DFT results

## Heusler MnRh2Ge in Fm-3m
DFT-HSE06 results
lowest optical phonon at the zone centre (negative if imaginary): 178.2 cm⁻¹

## RhGe2 in I4/mcm
DFT-r2SCAN results
lowest optical phonon at the zone centre (negative if imaginary): 100.8 cm⁻¹

## SiBr4 (silicon(IV) bromide) in I-42m, at 4 GPa
PET-OMAD-S+D3(BJ) (machine-learned potential) results
lowest optical phonon at the zone centre (negative if imaginary): 78.45 cm⁻¹

## Ca3BAsO3 in P63/mmc
DFT-PBEsol results
lowest optical phonon at the zone centre (negative if imaginary): 79.56 cm⁻¹
mean electronic relative permittivity: 5.303
long-wavelength refractive index (mean over directions): 2.303
birefringence (extraordinary less ordinary index): -0.141